Simulation summary

ordered Ta1.5Nb0.5W (space group P4/mmm) by PBEsol -> volume 16.9 Å³/atom